{"compound": "4H-SiC", "space_group": "P63mc", "system": "Va_C-Mg_Si associate, 4H polytype, charge 0, on the C site with 4 Si at 1.88 to 1.90 Å and the Si site with 4 C at 1.88 to 1.89 Å, atom: Si with 3 C at 1.85 to 1.86 Å, 2.0 Å from the defect", "method": "r²SCAN ΔSCF", "remark": "such values missed their lab check; the frozen core may make Si's shifts 10 to 20% too large", "core-level Si 2p binding-energy shift (relative to the same site in the perfect crystal) [eV]": 0.25, "core-level Si 2p binding-energy shift (relative to the mean over Si's sites in the perfect crystal) [eV]": 0.23, "initial-state part of the Si 2p shift (relative to the same site in the perfect crystal) [eV]": 0.73, "final-state (screening) part of the Si 2p shift (relative to the same site in the perfect crystal) [eV]": -0.48}
{"compound": "amorphous Ga-Zn-O with Ga:Zn = 1:5", "system": "O atom (neighbours Zn at 1.92 Å (which has 5 O), Zn at 1.94 Å (4 O), Ga at 1.95 Å (4 O), Zn at 2.02 Å (4 O); 3.64 Å from the defect) at interstitial H (charge -1; as H on metal; nearest metals Zn at 1.6 Å, Ga at 1.7 Å, Ga at 3.1 Å, Zn at 3.2 Å and Zn at 3.4 Å)", "method": "HSE06 ΔSCF on r²SCAN geometries", "remark": "not checked against measurements; a learned potential made the glass; usually not the lowest form at this charge; without the cell's charged background, about 0.2 eV higher per unit of positive charge", "core-level O 1s binding-energy shift (relative to its element's mean in the defect-free film) [eV]": -0.05}
{"compound": "subsurface N_i in ScSi(010) (Sc termination)", "system": "axes c < a < b, the most weakly bound atom of an adsorbed layer of 10.3 N atoms/nm² (6 per cell), with the others left on the surface, most stable site 2.15 to 4.3 Å deep", "method": "rev-vdW-DF2", "remark": "a host atom moved far off its site", "vibrational frequency of N in the fixed host (lowest of three modes) [cm⁻¹]": 253, "vibrational frequency of N in the fixed host (middle of three modes) [cm⁻¹]": 307, "vibrational frequency of N in the fixed host (highest of three modes) [cm⁻¹]": 759}
{"compound": "amorphous In-Zn-O with In:Zn = 2:1", "system": "O atom (of a hydroxyl; neighbours Zn at 2.05 Å (which has 4 O), In at 2.21 Å (5 O), In at 2.26 Å (4 O); H at 0.975 Å; 0.97 Å from the defect) at interstitial H (charge -1; as a hydroxyl; nearest metals Zn at 2.5 Å, Zn at 2.6 Å, Zn at 2.6 Å, In at 2.7 Å and In at 2.8 Å)", "method": "HSE06 ΔSCF on r²SCAN geometries", "remark": "a learned potential made the glass; it may ionize in a larger cell; metals trap two of the electrons, and in HSE06 such forms are almost never as stable as charge +1; without the cell's charged background, about 0.2 eV higher per unit of positive charge", "core-level O 1s binding-energy shift (relative to its element's mean in the defect-free film) [eV]": 1.67}
{"compound": "thermal ALD of RuSi on Ru/Si-terminated CsCl-type RuSi(110) from Ru(Me-amd)2(CO)2, then Si3H8", "system": "doses: 10 Pa for 2 s then 100 Pa for 10 s, with 5 s purges, Me-amd: N,N'-dimethylacetamidinate", "method": "a mean-field microkinetic model on r²SCAN+rVV10//rev-vdW-DF2 (worse than guessing on published processes)", "remark": "this model missed its lab check; growth from the precursor alone may be false; the model has no sink for the precursor's carbon, so any that stays limits growth; saturation is unsure, as dense layers rebuild the surface; no growth of RuSi, with solid Si3N4 favoured; that may be false, as this functional puts deposition too far uphill; not yet steady", "net Ru growth per cycle (300 °C) [atoms/nm²]": 0.0066, "net Si growth per cycle (300 °C) [atoms/nm²]": 0.0099}
{"compound": "Ge-H cleavage, Ge(GeH3)3-H cluster for Ge, OH⁻ with N(CH3)4⁺, aqueous", "system": "direct mechanism with no adduct intermediate, 3 additional explicit waters, preformed etchant complex at 1 mol/L", "method": "r²SCAN-D4/SMD//B3LYP-D4", "remark": "this method missed its lab check", "Gibbs energy of the reactant complex relative to the separated reactants (25 °C) [kJ/mol]": 23.7, "Gibbs energy of the intermediate relative to the separated reactants (with the bond broken and a new group on the center, 25 °C) [kJ/mol]": 107.9, "Gibbs energy of the second transition state relative to the separated reactants (H transfer, 25 °C) [kJ/mol]": 101.5, "Gibbs energy of the product complex relative to the separated reactants (25 °C) [kJ/mol]": 8.2}
{"compound": "amorphous In-Zn oxide (In:Zn = 1:2)", "system": "O atom (bonded to 2 In and 2 Zn at 1.98 to 2.36 Å), defect-free, quenched sample 7", "method": "HSE06 on r²SCAN geometries", "remark": "such values missed their lab check; a learned potential made the glass", "quadrupole coupling C_Q of ¹⁷O [MHz]": 3.00}
{"compound": "bulk GaF3", "space_group": "R-3c", "system": "etch reaction GaF3(s) + 3 Hdmae(g) → Ga(dmae)3(g) + 3 HF(g) (dmae = 2-dimethylaminoethoxide)", "method": "ωB97M-V//r²SCAN+rVV10", "remark": "only r2SCAN+rVV10 has a lab check's verdict", "overall reaction energy per atom removed [eV]": 1.94}
{"compound": "a-SiO2 with F at an areal density of 4.1 × 10¹⁴ cm⁻²", "system": "etch step (*O)3SiF + CHF3(g) → (*O)2SiF2 + *OCHF2 (CHF3 breaking the Si-O back bond), reacting Si: initial d(Si-F) = 1.56 Å, d(Si-O) = 1.61, 1.62, 1.64 Å, 1.64 Å bond broken, 1.45 nm² supercell", "method": "r²SCAN+rVV10", "remark": "not checked against measurements; one patch of a glass that a learned potential made; one site of one small amorphous model; the surface is metastable, as it has a lower form", "adsorption energy before reaction (negative if bound) [eV]": -0.40, "reaction energy (from the separated reactants to the product) [eV]": -1.35, "reaction energy (from the separated reactants to the product, at the best site found) [eV]": -1.42}
{"compound": "unmodified RuAl (110) surface", "system": "ordered monolayer of the carboxylic acid C12H25NO2 (R-COOH → RCOO* + ½ H2, R = 11-aminoundecyl), 5.32 × 10¹⁴ molecules/cm², 2 per cell", "method": "rev-vdW-DF2", "remark": "this kind of calculation missed its lab check; r2SCAN+rVV10's magnetism here may be an artefact; such tilts were far too large", "mean tilt of the tails from the surface normal [degrees]": 26}
{"compound": "the reaction H2O* → OH* + H* on Ir(211) precovered with 1.8 CH2CHCH2 per nm²", "system": "1.09 nm² cell", "method": "rev-vdW-DF2", "O-H distance in the transition state (breaking bond) [Å]": 1.38, "magnitude of the transition state's imaginary frequency (rigid slab) [cm-1]": 1078, "net Bader charge on the adsorbate in the transition state [e]": -0.19, "zero-point correction to the forward barrier [eV]": -0.18}
{"compound": "amorphous phase of In-Ga-Zn-O with 1:1:4 cation stoichiometry", "system": "Zn atom (bonded to 4 O; 2.90 Å from the defect) at an O vacancy with one H 2.9 Å away (charge -1; as H on metal; the missing O was bonded to 4 Zn; the metals nearest to the vacant site are Zn at 1.1 Å, Zn at 1.6 Å, Zn at 2.2 Å, Zn at 3.2 Å and Zn at 3.3 Å)", "method": "DFT (r2SCAN)", "remark": "not checked against measurements; a learned potential made the glass; metals trap two of the electrons, and in HSE06 such forms are almost never as stable as charge +1; includes a lasting rearrangement of the glass; without the cell's charged background, about 0.2 eV higher per unit of positive charge; with the core hole its sign may differ", "initial-state Zn 1s binding-energy shift (relative to its element's mean in the defect-free film) [eV]": 0.10, "initial-state Zn 1s binding-energy shift (relative to the same atom without the defect) [eV]": -0.17}
{"compound": "zinc-blende ZnSe", "system": "point defect Sb_Se, 1×10²⁰ cm⁻³ of defects in the -1 charge state, neglecting phonon-carrier scattering", "method": "r²SCAN + T-matrix and Boltzmann transport", "remark": "this method missed its lab check on dopants that give free carriers; the change in the bonds probably reaches beyond the atoms calculated", "mean phonon-defect scattering rate from the mass change alone (0.5 THz) [ns⁻¹]": 0.0078, "mean phonon-defect scattering rate from the mass change alone (1 THz) [ns⁻¹]": 0.18, "mean phonon-defect scattering rate from the mass change alone (1.5 THz) [ns⁻¹]": 1.9, "mean phonon-defect scattering rate from the mass change alone (2 THz) [ns⁻¹]": 6.2, "mean phonon-defect scattering rate from the mass change alone (3 THz) [ns⁻¹]": 3.3}
{"compound": "clean rutile TiO2(110)", "system": "C atom (in C5HF6O2; bonded to O and 2 C; one of 2 alike) of reacted hexafluoroacetylacetone (enol) (split into C5HF6O2 (on Ti) and H (on O)), coverage = 0.87/nm2", "method": "PBEsol ΔSCF on r²SCAN+rVV10 geometries", "remark": "not checked against measurements; other products may be lower", "core-level C 1s binding-energy shift (relative to C bonded to O and 2 C in gaseous Hhfac, a mean over 2 such atoms) [eV]": -1.27}
{"compound": "amorphous phase of In-Ga-Zn-O with 2:1:2 cation stoichiometry", "system": "O atom (bonded to 2 In, 1 Ga and 1 Zn at 2.02 to 2.16 Å), quenched sample no. 6, free of defects", "method": "DFT (r2SCAN)", "remark": "such values missed their lab check; a learned potential made the glass; the sign means little, as η is near 1", "quadrupole coupling C_Q of ¹⁷O [MHz]": 2.19, "field-gradient asymmetry η": 0.93}
{"compound": "gas-phase dissociative ionization e⁻ + LaCp2Br → LaCp2 + Br⁺ + 2 e⁻", "method": "r²SCAN-D4//ωB97X-D3(BJ)", "remark": "not checked against measurements", "thermochemical threshold energy at 0 K [eV]": 16.52}
{"compound": "the reactant complex of the gas-phase protolysis Si(CH3)3(N(CH3)2) + CH3CH2OH → Si(CH3)2(N(CH3)2)(OCH2CH3) + CH4", "system": "singlet", "method": "ωB97X-D3(BJ)", "Si-C distance (bond that the reaction breaks) [Å]": 1.87, "Si-C Mayer bond order (bond that the reaction breaks)": 1.16, "H-O distance (bond that the reaction breaks) [Å]": 0.98, "H-O Mayer bond order (bond that the reaction breaks)": 0.95, "Si-O distance (bond that the reaction forms) [Å]": 3.75, "Si-O Mayer bond order (bond that the reaction forms)": 0.00}
{"compound": "MeCp adsorbed on Rh(100)", "method": "rev-vdW-DF2", "net Bader charge on the adsorbate [e]": -0.16, "work function change on adsorption (one adsorbate per 1.16 nm²) [eV]": -0.82, "highest harmonic wavenumber of the adsorbate [cm-1]": 3097}
{"compound": "bare (100) face of Si with tilted dimers in p(2×2) periodicity", "system": "one impact of a neutral 50 eV Ar atom, incident at 55° from the normal, on a line that passes 1.52 Å from Si 0.7 Å below the top and 1.34 Å from Si 1.4 Å below the top, slab at 0 K", "method": "PBEsol on r²SCAN geometries", "remark": "not checked against measurements; not converged with the k-mesh; one trajectory, not a mean", "lasting energy change (of the relaxed slab and whatever left it, at rest, over the untouched slab and the free projectile) [eV]": 6.36}
{"compound": "amorphous SiOCN with 11 at.% H (Si40O40N18C10H14 model)", "system": "reaction Si-O + CH3OH → Si-OCH3 + H-O of one molecule with one Si-O bond, representative scissile bond of 1.64 Å, attacked Si center bearing 2 O and 2 C, departing O 2-fold coordinated by Si with a bond angle of 120°", "method": "rev-vdW-DF2 on r²SCAN+rVV10 geometries", "remark": "barely checked against measurements; the glass is a bond-switching model; other bonds change too; probably about 0.2 eV too low, to judge by coupled cluster on molecules; the attacked bond doesn't fully break", "transition-state energy (relative to the free gas and the empty glass) [eV]": 2.05, "activation barrier (from the molecule's lowest state beside the bond) [eV]": 2.76}
{"compound": "A-La2O3", "system": "point defect Ni_La, charge -1, spin 1, about C3v symmetry, nucleus: O with 1 Ni at 2.00 Å and 3 La at 2.33 Å, 2.0 Å from the atom with the most spin", "method": "hybrid DFT (HSE06)", "isotropic ¹⁷O hyperfine coupling a [MHz]": -18.0, "axial ¹⁷O hyperfine coupling b (A∥ = a + 2b) [MHz]": -6.42, "quadrupole coupling eQVzz/h of ¹⁷O [MHz]": -3.15, "field-gradient asymmetry η": 0.00, "net spin on the atom (in its Voronoi cell) [electrons]": 0.069, "net s spin on the atom (in its PAW sphere) [electrons]": 0.004}
{"compound": "monoclinic (P21/c) ZrO2 with La on 9.38% of the cation sites and V on 9.38% of the cation sites", "system": "stress-free, one quasi-random Zr26La3V3O64 cell", "method": "r²SCAN+rVV10", "effective coordination number of La": 6.4, "mean bond length of La [Å]": 2.358, "effective coordination number of Zr": 6.3, "mean bond length of Zr [Å]": 2.134, "effective coordination number of V": 4.3, "mean bond length of V [Å]": 1.805}
{"compound": "amorphous Ga-Zn-O with Ga:Zn = 5:1", "system": "Zn atom (bonded to 4 O; 3.65 Å from the defect) at interstitial H (charge +1; as a hydroxyl; nearest metals Ga at 2.4 Å, Ga at 2.5 Å, Ga at 2.9 Å, Ga at 3.0 Å and Ga at 3.0 Å)", "method": "DFT (r2SCAN)", "remark": "not checked against measurements; a learned potential made the glass; without the cell's charged background, about 0.2 eV higher per unit of positive charge; with the core hole its sign may differ", "initial-state Zn 1s binding-energy shift (relative to its element's mean in the defect-free film) [eV]": 0.22, "initial-state Zn 1s binding-energy shift (relative to the same atom without the defect) [eV]": 0.14}
{"compound": "AlN", "space_group": "P63mc", "system": "ordered alloy with carbon at a site fraction x = 1/8 on the nitrogen sublattice, wurtzite-derived Al8N7C supercell, neutral, Cm, under [0001] uniaxial tension, remaining stresses fully relaxed", "method": "HSE06 on r²SCAN geometries", "remark": "the structure may change to another form before the highest stress; the cell distorts with no load, and only one orientation of that was followed; on a coarse k-mesh that may miss the band edges", "band gap (from the highest filled to the lowest empty level, so zero if the guest adds carriers, at r2SCAN's highest stress) [eV]": 0.00}